Calculated properties

With transition-state theory on r²SCAN+rVV10, we obtain for the reaction benzaldehyde → benzaldehyde* (bound by its C and its O) on amorphous Al2O3 with 7.2×10¹⁴ OH/cm² (1.11 nm² supercell, gas pressure 10 Pa) (remark: this method missed its lab check on sticking probabilities; one patch of a glass that a learned potential made; the slab has a lower form; with estimated vibrations) a log10 of the attempt frequency for reaction from the adsorbed state in s⁻¹ at 250 °C of 11.3 and a log10 of the forward rate constant from the adsorbed state (s⁻¹) at 250 °C of 1.7. With transition-state theory on r²SCAN+rVV10, we obtain for the reaction MoOF4 → MoOF3* + F* at a full inhibitor layer of bis(dimethylamino)dimethylsilane (bound by SiMe2(NMe2)2 + H* → SiC4H12N* + C2H7N; 2.1 per nm²) on amorphous SiO2 with 4.1×10¹⁴ OH/cm² (1.45 nm² supercell, gas pressure 10 Pa) (remark: not checked against measurements; from a constrained structure, not a true saddle; one patch of a glass that a learned potential made; the slab has a lower form; with estimated vibrations) a log10 of the attempt frequency for reaction from the adsorbed state in s⁻¹ at 400 °C of 13.4 and a log10 of the forward rate constant from the adsorbed state (s⁻¹) at 400 °C of 0.3. With transition-state theory on r²SCAN+rVV10, we obtain for the reaction [C4H9S]* + HfCp(OMe)3 → OMe* + [C4H9S]Hf(C5H5)(OMe)2 (HfCp(OMe)3 = (cyclopentadienyl)trimethoxohafnium) at a full inhibitor layer of butanethiol (bound by BuSH → C4H9S* + ½ H2; 5.7 per nm²), less one molecule per cell, on clean ruthenium (0001) surface (1.57 nm² supercell, gas pressure 10 Pa) (remark: not checked against measurements; from a constrained structure, not a true saddle; the true top may be higher; with estimated vibrations) a log10 of the attempt frequency for reaction from the adsorbed state in s⁻¹ at 250 °C of 8.4 and a log10 of the forward rate constant from the adsorbed state (s⁻¹) at 250 °C of -17.0. Calculations on the reaction Ru(dmbd)(CO)3 → Ru(dmbd)(CO)2* + CO* (Ru(dmbd)(CO)3 = tricarbonyl(2,3-dimethylbutadiene)ruthenium) on clean molybdenum (110) surface (1.12 nm² supercell, gas pressure 10 Pa) with transition-state theory on r²SCAN+rVV10 (remark: this method missed its lab check on sticking probabilities; a lower path may exist) yield a log10 of the attempt frequency for reaction from the adsorbed state in s⁻¹ at 250 °C of 12.9 and a log10 of the forward rate constant from the adsorbed state (s⁻¹) at 250 °C of 9.3. Calculations on the reaction [C5H7O2]* + MoCp2H2 → H* + [C5H7O2]MoH(C5H5)2* (MoCp2H2 = bis(cyclopentadienyl)dihydridomolybdenum) at a full inhibitor layer of acetylacetone (enol) (bound by Hacac → C5H7O2* + ½ H2; 2.7 per nm²) on clean tungsten (110) surface (1.48 nm² supercell, gas pressure 10 Pa) with transition-state theory on r²SCAN+rVV10 (remark: not checked against measurements; from a constrained structure, not a true saddle; with estimated vibrations) yield a log10 of the attempt frequency for reaction from the adsorbed state in s⁻¹ at 250 °C of 12.0 and a log10 of the forward rate constant from the adsorbed state (s⁻¹) at 250 °C of -41.7. Calculations on the reaction [C5H7O2]* + HfCp(OMe)3 → OMe* + [C5H7O2]Hf(C5H5)(OMe)2 (HfCp(OMe)3 = (cyclopentadienyl)trimethoxohafnium) at a full inhibitor layer of acetylacetone (enol) (bound by Hacac + NH2* → C5H7O2* + NH3; 3.4 per nm²), less one molecule per cell, on a-Si3N4 surface bearing 4.3 NH2 groups and 4.3 NH groups per nm² (1.16 nm² supercell, gas pressure 10 Pa) with transition-state theory on r²SCAN+rVV10 (remark: not checked against measurements; an unconfirmed saddle; its edge-sharing tetrahedra may be unusually reactive; one patch of a glass that a learned potential made; the slab has a lower form; with estimated vibrations) yield a log10 of the attempt frequency for reaction from the adsorbed state in s⁻¹ at 250 °C of 13.1 and a log10 of the forward rate constant from the adsorbed state (s⁻¹) at 250 °C of -13.4. Calculations on the reaction Ru(dmbd)(CO)3 → Ru(CO)3* + dmbd* (Ru(dmbd)(CO)3 = tricarbonyl(2,3-dimethylbutadiene)ruthenium) at a full inhibitor layer of butanal (bound by butanal → C4H7O* + ½ H2; 5.6 per nm²), less one molecule per cell, on bare TiN(100) (1.78 nm² cell, gas at 10 Pa) with transition-state theory on r²SCAN+rVV10 (remark: not checked against measurements; from a constrained structure, not a true saddle; its electronic state is in doubt; the inhibitors move aside, over an unknown barrier; with estimated vibrations) yield a log10 of the attempt frequency for reaction from the adsorbed state in s⁻¹ at 250 °C of 11.1 and a log10 of the forward rate constant from the adsorbed state (s⁻¹) at 250 °C of -28.6. Calculations on the reaction O-H* + Ru(tmm)(CO)3 → O-Ru(CO)3(tmm·H)* (Ru(tmm)(CO)3 = tricarbonyl(trimethylenemethane)ruthenium) at a full inhibitor layer of aniline (bound by aniline + OH* → C6H6N* + H2O; 4.2 per nm²), less one molecule per cell, on amorphous HfO2 with 6.7 OH per nm² (1.19 nm² cell, gas at 10 Pa) with transition-state theory on r²SCAN+rVV10 (remark: not checked against measurements; one patch of a glass that a learned potential made; with estimated vibrations) yield a log10 of the attempt frequency for reaction from the adsorbed state in s⁻¹ at 250 °C of 11.9 and a log10 of the forward rate constant from the adsorbed state (s⁻¹) at 250 °C of -16.7. With transition-state theory on r²SCAN+rVV10, we obtain for the reaction SiMe2(nOct)(NMe2) → SiMe2(nOct)* + NMe2* (SiMe2(nOct)(NMe2) = (dimethylamino)dimethyl(octyl)silane) on bare Cu(111) (1.48 nm² cell, gas at 10 Pa) (remark: this method missed its lab check on sticking probabilities; crowded by its periodic images; with estimated vibrations) a log10 of the attempt frequency for reaction from the adsorbed state in s⁻¹ at 250 °C of 12.1 and a log10 of the forward rate constant from the adsorbed state (s⁻¹) at 250 °C of -5.1.